{"formula": "(130) orthorhombic Ti3ReO surface", "sg": "Cmcm", "xc": "r2SCAN meta-GGA", "surface energy γ [J m⁻²]": 1.95}
{"formula": "La4Ni3Os", "sg": "Pmm2", "xc": "r2SCAN meta-GGA", "net magnetization [μ_B/atom]": 0.00}
{"formula": "delafossite copper aluminum dioxide", "sg": "R-3m", "xc": "an optimally tuned hybrid (PBE-based)", "tuned short-range Fock exchange fraction α [%]": 25.9, "position variance ⟨r²⟩ − ⟨r⟩² of the tuning Wannier function [Å²]": 0.92}
{"formula": "orthorhombic Sr2InGaO5", "sg": "Ima2", "xc": "HSEsol", "calculated band gap [eV]": 3.06}
{"formula": "triclinic GdAg7CdSn3Te4Se8", "sg": "P1", "xc": "r2SCAN+rVV10", "remark": "the magnetic order is undecided", "net magnetization [μ_B/atom]": 0.29}
{"formula": "Ge5Sb2Te5", "sg": "P3m1", "xc": "r2SCAN meta-GGA", "calculated band gap [eV]": 0.26}
{"formula": "trigonal Zn4Ta2O9", "sg": "P-3c1", "xc": "HSE06 hybrid DFT", "calculated band gap [eV]": 4.77}
{"formula": "monoclinic KCoP2O7", "sg": "P2_1/c", "xc": "r2SCAN+U", "largest site-resolved magnetic moment [Bohr magnetons]": 3.06, "magnetisation μ0M [T]": 0.00, "energetic preference for ferromagnetism over the lowest-lying alternative ordering [meV per magnetic atom]": -17}
{"formula": "Nb10ZnAl4", "sg": "P2/m", "xc": "r2SCAN meta-GGA", "shear modulus G [GPa]": 80, "Young's modulus E [GPa]": 207}
{"formula": "monoclinic AgMgIn2V3O12", "sg": "C2/c", "xc": "DFT (PBEsol)", "enthalpy of formation [eV atom⁻¹]": -2.07}
{"formula": "hexagonal Mo3B2S9", "sg": "P-62m", "xc": "HSE06 hybrid DFT", "calculated smallest direct gap [eV]": 1.73, "calculated SOC-corrected band gap [eV]": 1.72}
{"formula": "(101) orthorhombic TbNiGe surface", "sg": "Pnma", "xc": "RPBE", "remark": "on (101), next to Ni and Tb", "RPBE dissociative adsorption energy of CH4 (adjacent fragments) [eV]": -0.24}
{"formula": "PtN2", "sg": "Pa-3", "xc": "TASK", "calculated difference between the minimum direct gap and the fundamental gap with the TASK functional [eV]": 0.29}
{"formula": "double perovskite Ba2ZnMoO6", "xc": "HSE06 hybrid DFT", "calculated band gap [eV]": 3.63}
{"formula": "orthorhombic Mg4Te3S", "sg": "Pmm2", "xc": "r2SCAN+rVV10", "calculated smallest direct gap [eV]": 2.40}
{"formula": "(11-20) rhombohedral (H3O)HgF3 surface", "sg": "R3c", "xc": "r2SCAN+rVV10", "VBM depth below vacuum (semi-local functional) [eV]": 8.16, "EA (semi-local DFT) [eV]": 5.76}
{"formula": "(20-21) alpha-zirconium surface", "sg": "P6_3/mmc", "lab value": "Zr (α (hcp), P63/mmc): mean surface energy 1.9 J/m²", "xc": "r2SCAN meta-GGA", "surface energy γ [J m⁻²]": 1.79}
{"formula": "hexagonal Zn3Ga2N4", "sg": "P6_3/mmc", "xc": "r2SCAN meta-GGA", "cell volume per atom [Å^3/atom]": 11.6}
{"formula": "tetragonal TiMoC", "sg": "P4/nmm", "xc": "r2SCAN meta-GGA", "shear modulus G [GPa]": 134, "Young's modulus E [GPa]": 339}
{"formula": "(11-1) triclinic MnFe4Ga surface", "sg": "P-1", "xc": "r2SCAN meta-GGA", "surface energy γ [J m⁻²]": 2.13}
{"formula": "orthorhombic AuAlF8", "sg": "Pccn", "xc": "r2SCAN+rVV10", "net magnetization [μ_B/atom]": 0.00}
{"formula": "triclinic CsBiO(SO4)", "sg": "P-1", "case": "(110) surface plane", "xc": "r2SCAN meta-GGA", "surface energy γ [J m⁻²]": 0.17}
{"formula": "Sr3Mg4ON4", "sg": "P2/m", "xc": "r2SCAN meta-GGA", "incompressibility [GPa]": 89}
{"formula": "cubic Nb8Rh8GaGe7", "sg": "F-43m", "xc": "r2SCAN meta-GGA", "cell volume per atom [Å^3/atom]": 17.5}